Calculated properties

## wurtzite GaN, point defect W_Ga, charge +1, spin 1, about C3v symmetry, nucleus: Ga with 4 N at 1.93 to 1.98 Å, 3.24 Å from the atom with the most spin, mean of 6 alike
DD-PBE0 on HSE06 geometries results
remark: the isotropic part lacks core polarization
gallium-69 contact hyperfine constant: 57.3 MHz
⁶⁹Ga anisotropic hyperfine parameter b (A∥ = a + 2b): 2.70 MHz